compound & space group & system & method & result \\
\hline
Cu2CdGeTeSe3 & Cm & (20-1) surface, ending in Se over 2 Cu & r2SCAN+rVV10 & work function 5.51 eV \\
Ag₆AuSn₂ & C2/c, monoclinic & - & r2SCAN & nearest neighbours (Ag–Ag) 2.74 Å; nearest neighbours (Ag–Sn) 2.84 Å; nearest neighbours (Au–Sn) 2.89 Å \\